formula & theory & electron effective mass [m₀] \\
\hline
beta-trilithium tantalate & r²SCAN & 1.61 \\